{"formula": "antipolar orthorhombic (Pbca) HfO2 with Ga on 9.38% of the cation sites and P on 9.38% of the cation sites", "case": "stress-free, one quasi-random Hf26Ga3P3O64 cell", "xc": "r²SCAN+rVV10", "remark": "not checked against measurements", "energy relative to the monoclinic phase [meV per formula unit]": 159.0}
{"formula": "antipolar orthorhombic (Pbca) HfO2 with Y on 9.38% of the cation sites and P on 9.38% of the cation sites", "case": "stress-free, one quasi-random Hf26Y3P3O64 cell", "xc": "HSE06 on r²SCAN+rVV10 geometries", "remark": "not checked against measurements", "energy relative to the monoclinic phase [meV per formula unit]": 78.0}